Calculated properties

With PBEsol, we obtain for Ta3Os2RuFe3Zn3 (Imm2) an avg. distance from Os to its 8 NNs of 2.612 Å.